Simulation summary

In3Ga2As2Sb3 in #8, +1.5% [100] uniaxial strain
functional: DFT-PBEsol
maximum first-shell bond length around arsenic: 2.667 Å
average transverse strain: -0.347 %

Cu3AsP2Cl2 in #42, P = 1.5 GPa
functional: DFT-PBE
maximum first-shell bond length around arsenic: 2.291 Å
relative volume change: -3.032 %

InGaAl2AsSb3 in #6, +2% [010] uniaxial strain
functional: DFT-r2SCAN
maximum first-shell bond length around arsenic: 2.589 Å
average transverse strain: -0.479 %

PAsO4 in Pnma
functional: PBE+D3(BJ)
maximum first-shell bond length around arsenic: 1.836 Å

Ga2AlAs3 in #44, +1.6% [010] uniaxial strain
functional: DFT-PBEsol
maximum first-shell bond length around arsenic: 2.480 Å
average transverse strain: -0.406 %

In7GaAs6Sb2 in #6, (100) plane strained biaxially by +0.8%
functional: DFT-PBEsol
maximum first-shell bond length around arsenic: 2.684 Å
strain perpendicular to the (100) plane: -0.595 %

Ga3Al4PAs6 in #8, (100) plane strained biaxially by -1%
functional: DFT-PBE
maximum first-shell bond length around arsenic: 2.496 Å
strain perpendicular to the (100) plane: 0.524 %

NiAsSe3 in #12, (001) plane strained biaxially by -3.6%
functional: rev-vdW-DF2
maximum first-shell bond length around arsenic: 2.588 Å
strain perpendicular to the (001) plane: 6.074 %